| Formula | Case | Method | Remark | Result |
|---|---|---|---|---|
| SiO2 on Si3N4 | Si atom (bonded to 3 N at 1.76 to 1.80 Å and 1 Si at 2.42 Å; 1.6 Å from the defect's centre; 5.9 Å into the amorphous Si3N4 from the interface) at an N vacancy (charge +1; 4.6 Å into the amorphous Si3N4 from the interface) in a stack | HSE06 | one small model of the interface | Si IAO charge (ground state) 1.11 e |
| wurtzite AlN | Hg replacing Al (HgAl), total magnetic moment 2 μB for q = +1 and 1 μB for q = 0 | r²SCAN | - | generalized coordinate change ΔQ, charge states +1/0 1.66 amu^½ Å; maximum atomic displacement between charge states +1 and 0 0.10 angstrom |